{"compound": "PdTaNbS6", "space_group": "Cm", "system": "sheet, 1 layer", "method": "DFT (PBE)", "electronic DOS in a window of about ±0.2 eV centered on the Fermi energy [states/eV per atom]": 0.161}
{"compound": "WNbS2Se2", "space_group": "P-6m2", "system": "neutral Se vacancy (V_Se), 24-atom cell", "method": "PBE+D3(BJ)", "electronic DOS in a window of about ±0.4 eV centered on the Fermi energy [states/eV per atom]": 0.316}
{"compound": "hexagonal nickel monosulfide(11-20) surface", "system": "8.5 Å film", "method": "DFT-LDA", "electronic DOS in a window of about ±0.4 eV centered on the Fermi energy [states/eV per atom]": 0.744}
{"compound": "HfSSe", "space_group": "P3m1", "method": "HSE06@PBE", "computed band gap [eV]": 1.3}